Simulation summary

PdSe2 (space group Pa-3), at 4 GPa; PBEsol; lowest optical phonon at the zone centre (negative if imaginary): 56.20 cm⁻¹
Sr2BaAl intermetallic (space group No. 99); vdW-DF; lowest optical phonon at the zone centre (negative if imaginary): 56.78 cm⁻¹